compound	symmetry	system	method	remark	result	experimental value
thiospinel CuTi2S4	-	-	DFT (PBE)	-	theoretical density 3.800 g cm⁻³; mean nearest-neighbour (NN) spacing 2.311 angstrom; a-axis lattice constant 10.02 angstrom; average nearest-neighbor distance around Cu (CN = 4) 2.253 angstrom	a = 9.994 Å (spinel)
ordered Sn0.2Si0.8C	Cm	substitutional N on the C site (NC) (site 5 of 5), 1 out of 15	PW91	doubtful: it includes the strain energy of another functional's geometry	ΔE_sub -0.26 eV	-